Calculated properties

RePbO4Cl [Pmn21, orthorhombic] / r2SCAN / computed smallest direct gap including spin–orbit coupling (SOC) 3.58 eV